Task: estimate the PBEsol on r²SCAN+rVV10 geometries result for a perovskite-type BaTiO3/BaZrO3 superlattice with (001) interfaces ((3,1) stacking, σ = 0, Pmc2₁, pseudocubic setting, a ≤ b) (remark: not checked against measurements).
Answer: average a-axis dynamical effective charge of zirconium 6.30 e, average Z*bb(Zr) 6.30 e, site-averaged BEC of Zr along c 6.87 e, average a-axis dynamical effective charge of oxygen -2.80 e, average Z*bb(O) -2.80 e and site-averaged BEC of O along c -3.07 e

Q: What does PBEsol on r²SCAN+rVV10 geometries give for perovskite BaZrO3 with 2 Nd for Ba and 1 Ba vacancy in 8 formula units (lowest arrangement found, stress-free, space group Pmm2, pseudocubic axes a ≤ b ≤ c) (remark: not checked against measurements)?
A: The average a-axis dynamical effective charge of zirconium is 5.80 e, the average Z*bb(Zr) is 6.00 e, the site-averaged BEC of Zr along c is 5.93 e, the average a-axis dynamical effective charge of oxygen is -2.82 e, the average Z*bb(O) is -2.90 e and the site-averaged BEC of O along c is -2.88 e.